Calculated properties

Within optB86b-vdW, rhombohedral In3Te4 [R-3m] is found to have a D_calc of 6.56 g/cm3, an energy relative to competing phases of -7 meV/atom and a D(E_F) of 0.22 per eV per atom.